Calculated properties

Q: What does transition-state theory on r²SCAN-D4//PBE0-D3(BJ) give for the gas-phase reaction SiMe3(O2CH) → SiHMe3 + CO2 (remark: not checked against measurements)?
A: The lg(k∞/s⁻¹) at T = 200 °C is -10.7, the lg(k∞/s⁻¹) at T = 300 °C is -6.5 and the lg(k∞/s⁻¹) at T = 400 °C is -3.6.

Q: What does transition-state theory on ωB97M-V//PBE0-D3(BJ) give for the gas-phase reaction W(NEt2)5 → W(NHEt)(NEt2)4 + C2H4 (remark: not checked against measurements)?
A: The lg(k∞/s⁻¹) at T = 200 °C is -16.8, the lg(k∞/s⁻¹) at T = 300 °C is -11.5 and the lg(k∞/s⁻¹) at T = 400 °C is -7.7.

Task: estimate the transition-state theory on r²SCAN-D4//PBE0-D3(BJ) result for the gas-phase reaction Mo(NMe2)5 → MoH(NMe2)4 + MeN=CH2 (remark: not checked against measurements; the saddle lies below the separated products).
Answer: lg(k∞/s⁻¹) at T = 200 °C -0.7, lg(k∞/s⁻¹) at T = 300 °C 1.8 and lg(k∞/s⁻¹) at T = 400 °C 3.5

Task: estimate the transition-state theory on ωB97M-V//PBE0-D3(BJ) result for the gas-phase reaction InH2(NEtMe) → InH3 + MeN=CHMe (remark: not checked against measurements).
Answer: lg(k∞/s⁻¹) at T = 200 °C -1.2, lg(k∞/s⁻¹) at T = 300 °C 1.3 and lg(k∞/s⁻¹) at T = 400 °C 3.1

Q: What does transition-state theory on ωB97M(2)//PBE0-D3(BJ) give for the gas-phase reaction SiH(NMe2)3 → Si(NMe2)2 + HNMe2 (remark: not checked against measurements)?
A: The lg(k∞/s⁻¹) at T = 200 °C is -19.7, the lg(k∞/s⁻¹) at T = 300 °C is -13.9 and the lg(k∞/s⁻¹) at T = 400 °C is -9.8.

Q: What does transition-state theory on r²SCAN-D4//PBE0-D3(BJ) give for the gas-phase reaction InMe2(OtBu) → InMe2(OH) + Me2C=CH2 (remark: not checked against measurements)?
A: The lg(k∞/s⁻¹) at T = 200 °C is -12.0, the lg(k∞/s⁻¹) at T = 300 °C is -7.5 and the lg(k∞/s⁻¹) at T = 400 °C is -4.3.

Task: estimate the transition-state theory on ωB97M-V//PBE0-D3(BJ) result for the gas-phase reaction PbH2 → Pb + H2 (remark: not checked against measurements; the products need a change of spin).
Answer: lg(k∞/s⁻¹) at T = 200 °C 2.4, lg(k∞/s⁻¹) at T = 300 °C 4.3 and lg(k∞/s⁻¹) at T = 400 °C 5.6

Q: What does transition-state theory on ωB97M-V give for the gas-phase reaction BiH2Br → BiH + HBr (remark: not checked against measurements; spin-contaminated; the products need a change of spin)?
A: The lg(k∞/s⁻¹) at T = 200 °C is -1.3, the lg(k∞/s⁻¹) at T = 300 °C is 1.4 and the lg(k∞/s⁻¹) at T = 400 °C is 3.2.